| compound | symmetry | system | functional | result | measured |
|---|---|---|---|---|---|
| BaAg₂SiTe₄ | I222 | - | r2SCAN | density 5.67 g/cm³; energy above competing phases 4 meV/atom; cohesive energy 3.32 eV/atom | - |
| scandium zirconium nitride Sc₂ZrN₂ | Immm | - | r²SCAN+rVV10 | density 4.93 g/cm³; energy above competing phases 70 meV/atom; cohesive energy 6.54 eV/atom; states at Fermi level 0.51 per eV per atom | - |
| rubidium manganese sulfide RbMn₄S₈ | R3̄m | - | r2SCAN | density 2.83 g/cm³; energy above competing phases -21 meV/atom; cohesive energy 3.80 eV/atom; states at Fermi level 0.27 per eV per atom | - |
| intermetallic W₂CuAl₅ | P4/mmm | - | r²SCAN+rVV10 | density 8.17 g/cm³; energy above competing phases 27 meV/atom; cohesive energy 5.11 eV/atom; states at Fermi level 0.09 per eV per atom | - |
| technetium iron germanide Tc₂FeGe₃ | Cmmm | - | r2SCAN | density 7.86 g/cm³; energy above competing phases 174 meV/atom; cohesive energy 4.81 eV/atom; states at Fermi level 0.70 per eV per atom | - |
| MAX-phase Zr₂InN | - | - | r2SCAN | density 7.39 g/cm³; energy above competing phases -18 meV/atom; cohesive energy 5.86 eV/atom; states at Fermi level 0.40 per eV per atom | density = 7.53 g/cm³ (theoretical density from lattice parameters) |
| praseodymium manganese oxide PrMnO₄ | I4₁/amd | - | r²SCAN+rVV10 | density 4.99 g/cm³; energy above competing phases -19 meV/atom | - |
| sodium cadmium tin sulfide Na₂CdSnS₄ | Pmn2₁ | - | r2SCAN | density 3.13 g/cm³; energy above competing phases 35 meV/atom; cohesive energy 3.22 eV/atom | - |
| Co2Te3O8 | C2/c | - | r²SCAN+U | density 5.46 g/cm³; energy above competing phases -25 meV/atom | - |
| lead tin telluride PbSn₄Te₅ | I4/mmm | - | r²SCAN+rVV10 | density 6.80 g/cm³; energy above competing phases 4 meV/atom; cohesive energy 3.27 eV/atom | - |
| hafnium zirconium nitride HfZr₅N₄ | C2/m | - | r2SCAN | density 7.93 g/cm³; energy above competing phases 52 meV/atom; cohesive energy 6.97 eV/atom; states at Fermi level 0.46 per eV per atom | - |
| Sr₁₆MgCo₇Nb₈O₄₈ | R3̄ | - | r²SCAN+U | density 5.85 g/cm³; energy above competing phases 5 meV/atom | - |
| Mg8InSb7F40 | P1 | - | r2SCAN | density 4.21 g/cm³; energy above competing phases 46 meV/atom; cohesive energy 4.27 eV/atom | - |
| intermetallic BaIrZn₃ | I4mm | - | r2SCAN | density 8.01 g/cm³; energy above competing phases 187 meV/atom; cohesive energy 2.93 eV/atom; states at Fermi level 0.48 per eV per atom | - |
| cobalt silver nitride Co₃AgN | Pm3̄m | - | r2SCAN | density 8.90 g/cm³; energy above competing phases 107 meV/atom; cohesive energy 4.26 eV/atom; states at Fermi level 0.32 per eV per atom | - |
| platinum boride Pt₆B | C2/c | - | r2SCAN | density 19.50 g/cm³; energy above competing phases 40 meV/atom; cohesive energy 5.85 eV/atom; states at Fermi level 0.96 per eV per atom | - |
| Li₂ZnSiS₄ | Pmn2₁ | - | r2SCAN | density 2.53 g/cm³; energy above competing phases 11 meV/atom; cohesive energy 3.81 eV/atom | - |
| molybdenum nitride Mo₄N₃ | I4/mmm | - | r2SCAN | density 9.18 g/cm³; energy above competing phases 221 meV/atom; cohesive energy 5.52 eV/atom; states at Fermi level 0.65 per eV per atom | - |
| Y2Ge2O7 | C2/m | - | r2SCAN | density 4.66 g/cm³; energy above competing phases 23 meV/atom; cohesive energy 6.09 eV/atom | - |
| titanium indium boride Ti₃InB | Pm3̄m | - | r2SCAN | density 5.54 g/cm³; energy above competing phases 21 meV/atom; cohesive energy 5.00 eV/atom; states at Fermi level 0.29 per eV per atom | - |
| wurtzite aluminum nitride | - | NSP calculation | r²SCAN+rVV10 | density 3.28 g/cm³; cohesive energy 5.95 eV/atom | AlN (P63mc): cohesive energy = 267 kcal/mol, or 5.79 eV per atom (four-coordinate structure); AlN (hexagonal, P63mc): density = 3.25 g/cm³ (293 K) |
| melilite-type Ho₂Be₂SiO₇ | - | - | r2SCAN | density 6.52 g/cm³; energy above competing phases -17 meV/atom | - |
| C2S (Ca₂SiO₄) | Imma | - | r²SCAN+rVV10 | density 3.31 g/cm³; energy above competing phases 127 meV/atom; cohesive energy 6.19 eV/atom | Ca2SiO4 (larnite, β, P21/c): density = 3.338 g/cm³ (298 K, X-ray diffraction) |
| SrSc2S4 | Pnma | - | r2SCAN | density 3.34 g/cm³; energy above competing phases -39 meV/atom; cohesive energy 5.40 eV/atom | - |
| intermetallic RuPt₈Ga₇Sn₈ | F4̄3m | - | r2SCAN | density 10.81 g/cm³; energy above competing phases 80 meV/atom; cohesive energy 4.54 eV/atom; states at Fermi level 0.37 per eV per atom | - |
| calcium iridium boride CaIrB | Cmce | - | r2SCAN | density 7.51 g/cm³; energy above competing phases 15 meV/atom; cohesive energy 5.76 eV/atom; states at Fermi level 0.30 per eV per atom | - |
| 1T-platinum(IV) sulfide | - | - | r²SCAN+D4 | density 7.58 g/cm³; energy above competing phases -87 meV/atom | density = 7.66 g/cm³ (298 K) |
| Cu8As | I4/mmm | - | r2SCAN | density 8.98 g/cm³; energy above competing phases 28 meV/atom; cohesive energy 3.75 eV/atom; states at Fermi level 0.32 per eV per atom | - |
| Sc₃GeS₂ | Immm | - | r2SCAN | density 3.99 g/cm³; energy above competing phases -11 meV/atom; cohesive energy 5.41 eV/atom; states at Fermi level 0.29 per eV per atom | - |
| La8Rh5Cu | I-4 | - | r2SCAN | density 7.63 g/cm³; energy above competing phases 5 meV/atom; cohesive energy 5.10 eV/atom; states at Fermi level 0.27 per eV per atom | - |
| Ge4Te3Se | R3m | - | r²SCAN+rVV10 | density 5.92 g/cm³; energy above competing phases 47 meV/atom; cohesive energy 3.37 eV/atom | - |
| scandium indium telluride Sc₃In₂Te₆ | C2/m | - | r2SCAN | density 5.41 g/cm³; energy above competing phases 45 meV/atom; cohesive energy 3.84 eV/atom; states at Fermi level 0.29 per eV per atom | - |